Calculated properties

1. CaSiF6 (space group R-3, no. 148), neutral Si vacancy (V_Si), 32-atom cell: r²SCAN mean radial shift ⟨Δr⟩ of the defect's first neighbours (negative if inward) 0.043 angstrom, maximum host-atom displacement Δr_max 0.568 angstrom
2. CsRb2BiF6 (space group R3), neutral F vacancy (site 2 of 2), 40-atom cell: GGA-PBEsol mean radial shift ⟨Δr⟩ of the defect's first neighbours (negative if inward) 0.058 angstrom, maximum host-atom displacement Δr_max 0.423 angstrom
3. quadruple perovskite Fe4Cu3CdO12, neutral Cu-on-Fe antisite defect (Cu_Fe), 40-atom cell: r²SCAN (remark: doubtful) mean radial shift ⟨Δr⟩ of the defect's first neighbours (negative if inward) 0.079 angstrom, maximum host-atom displacement Δr_max 0.081 angstrom
4. FrBe2BO3F2 (space group R32), neutral Fr vacancy, 36-atom cell: r²SCAN mean radial shift ⟨Δr⟩ of the defect's first neighbours (negative if inward) 0.064 angstrom, maximum host-atom displacement Δr_max 0.068 angstrom
5. KAg3CdC6N6 (space group P312, no. 149), neutral C vacancy (V_C), 34-atom cell: HSE06 mean radial shift ⟨Δr⟩ of the defect's first neighbours (negative if inward) -0.284 angstrom, maximum host-atom displacement Δr_max 0.914 angstrom
6. magnesium manganese phosphide MgMn6P4 (space group P-6m2, no. 187), neutral Mg-on-P antisite defect (Mg_P) (6-fold site), 33-atom cell: r²SCAN mean radial shift ⟨Δr⟩ of the defect's first neighbours (negative if inward) 0.163 angstrom, maximum host-atom displacement Δr_max 0.223 angstrom
7. CdHgZn6Te8 (space group Cm), neutral Zn vacancy (site 6 of 6), 32-atom cell: r²SCAN mean radial shift ⟨Δr⟩ of the defect's first neighbours (negative if inward) -0.130 angstrom, maximum host-atom displacement Δr_max 0.307 angstrom
8. hafnium zinc carbide Hf2ZnC (space group P2_1/m, no. 11), neutral C vacancy (V_C), 32-atom cell: r²SCAN mean radial shift ⟨Δr⟩ of the defect's first neighbours (negative if inward) 0.037 angstrom, maximum host-atom displacement Δr_max 0.072 angstrom
9. cubic CuCr2O4, neutral O vacancy (V_O), 28-atom cell: r²SCAN mean radial shift ⟨Δr⟩ of the defect's first neighbours (negative if inward) 0.138 angstrom, maximum host-atom displacement Δr_max 0.362 angstrom
10. hafnium titanium vanadium nitride Hf3TiVN5 (space group R3m, no. 160), neutral Ti-on-Hf antisite defect (Ti_Hf) (site 3 of 3), 40-atom cell: r²SCAN mean radial shift ⟨Δr⟩ of the defect's first neighbours (negative if inward) -0.027 angstrom
11. Sc4CSe3 (space group Cmmm, no. 65), neutral C vacancy (V_C), 32-atom cell: r²SCAN mean radial shift ⟨Δr⟩ of the defect's first neighbours (negative if inward) 0.301 angstrom, maximum host-atom displacement Δr_max 0.402 angstrom
12. Cu2In2SiS6 (space group Cc, no. 9), neutral Cu vacancy (V_Cu) (site 2 of 2), 44-atom cell: r²SCAN mean radial shift ⟨Δr⟩ of the defect's first neighbours (negative if inward) 0.151 angstrom, maximum host-atom displacement Δr_max 0.259 angstrom
13. SnSTe (space group R3m, no. 160), neutral S vacancy (V_S) (site 2 of 2), 24-atom cell: r²SCAN mean radial shift ⟨Δr⟩ of the defect's first neighbours (negative if inward) 0.076 angstrom, maximum host-atom displacement Δr_max 0.697 angstrom
14. intermetallic La3Pt2In3 (space group P-62m, no. 189), neutral Pt-on-La antisite defect (Pt_La), 24-atom cell: GGA-PBEsol mean radial shift ⟨Δr⟩ of the defect's first neighbours (negative if inward) -0.248 angstrom, maximum host-atom displacement Δr_max 0.729 angstrom
15. intermetallic Cu4In3Sn (space group Pmm2, no. 25), neutral Sn vacancy (V_Sn), 32-atom cell: r²SCAN mean radial shift ⟨Δr⟩ of the defect's first neighbours (negative if inward) 0.075 angstrom, maximum host-atom displacement Δr_max 0.191 angstrom
16. cadmium mercury telluride CdHg2Te3 (space group Pmm2, no. 25), neutral Cd vacancy (V_Cd), 24-atom cell: r²SCAN mean radial shift ⟨Δr⟩ of the defect's first neighbours (negative if inward) -0.233 angstrom, maximum host-atom displacement Δr_max 0.285 angstrom